With PBEsol, we obtain for the (11-20) facet of CoZnOS (P3m1, trigonal) (3.4 Å film) a mean distance to the nearest neighbour of 1.938 Å, a distance between the film's outermost nuclei of 2.835 Å and a shortest distance between two atoms of 1.820 Å.
With LDA, we obtain for HfSi2N4 (Pm) a formation energy of -1.4 eV per atom.
Calculations on the (11-20) facet of In3GaN3As (P3m1, trigonal) (7.1 Å film) with PBEsol yield a surface energy of 0.6 J/m².
With r²SCAN, we obtain for VReSi4 (C2/m, monoclinic) a theoretical band gap of 0.0 eV.